Compound, Case, Method, Remark, Result
"SiH2I2* → SiH2I* + I* on Cl-precovered, Si-terminated tetragonal WSi2(112) (8.0 Cl/nm²)", cell cross-section 1.24 nm^2, RPBE//rev-vdW-DF2, "the surface itself rearranges; the layer rearranges into a higher form than its reference, and a lower one may exist; the layer has a lower arrangement that the search missed; counts from the reactant's rearranged layer; the top may be too high, as its layer is in a higher form than the reactant's; may include a further rebuilding of the surface; no saddle, and the path may rise further", E_max(proposed path) − E(separately adsorbed products) 2.54 eV
the reaction BH3* → BH2* + H* on Ir(211) precovered with 1.6 hfac per nm², "1.82 nm² cell, hfac: hexafluoroacetylacetonate", r2SCAN+rVV10//rev-vdW-DF2, "the same calculation in rev-vdW-DF2 missed its lab check on clean surfaces' barriers; an adsorbed state may be short-lived; no saddle, as the path falls straight to the products; a reactant or product has no intact minimum; further bonds break past the saddle", E_max(proposed path) − E(separately adsorbed products) 0.14 eV
reaction Si3H8* → SiH3SiH2* + SiH3* on Si-terminated NiSi2(111) whose surface already holds 5.2 CH2CHCH2 per nm², cell cross-section 1.15 nm^2, RPBE//rev-vdW-DF2, "the surface itself rearranges; the layer rearranges into a higher form than its reference, and a lower one may exist; the layer has a lower arrangement that the search missed; the search may have missed a lower arrangement of the layer; no saddle, and the path may rise further", E_max(proposed path) − E(separately adsorbed products) 1.67 eV
"elementary step SiH4(ads) → SiH3(ads) + H(ads) on CsCl-structured RuSi(110) terminated by both Ru and Si, at Ru precoverage of 16.5 nm⁻²", cell cross-section 0.97 nm^2, rev-vdW-DF2, "this method missed its lab check on clean surfaces' barriers; the program warned about an electronic state; no saddle, as the path falls straight to the products; a reactant or product has no intact minimum; further bonds break past the saddle", "E_max(proposed path) − E(separately adsorbed products) 0.19 eV; top of the proposed energy profile, with the gas-phase reactant as the zero of energy -2.69 eV"
reaction Si3H8* → SiH3SiH2* + SiH3* on Si-terminated MnP-type RhSi(011) (axes b < a < c) precovered with 4.4 CH2CHCH2 per nm², cell cross-section 1.58 nm^2, optB88-vdW//rev-vdW-DF2, "the same calculation in rev-vdW-DF2 missed its lab check on clean surfaces' barriers; the layer rearranges into a higher form than its reference, and a lower one may exist; no saddle, and the path may rise further", E_max(proposed path) − E(separately adsorbed products) 3.64 eV
the reaction Si2H6* → 2 SiH3* on Si-terminated CoSi2(111) precovered with 9.9 Cl per nm², 1.12 nm² cell, rev-vdW-DF2, "this method missed its lab check on clean surfaces' barriers; the surface itself rearranges; the layer rearranges into a lower form than its reference; an adsorbed state may be short-lived; the layer has a lower arrangement that the search missed; the layer rearranges into a higher form than its reference, and a lower one may exist; may include a further rebuilding of the surface; no saddle, and the path may rise further", E_max(proposed path) − E(separately adsorbed products) 2.71 eV
"Si3H8* → SiH3SiH2SiH2* + H* on Nb-precovered, Si-terminated NbSi2(10-12) (16.9 Nb/nm²)", cell cross-section 1.53 nm^2, RPBE//rev-vdW-DF2, "the surface itself rearranges; the layer rearranges into a lower form than its reference; an adsorbed state may be short-lived; the layer is metastable; no saddle, as the path falls straight to the products; a reactant or product has no intact minimum; further bonds break past the saddle", E_max(proposed path) − E(separately adsorbed products) 2.21 eV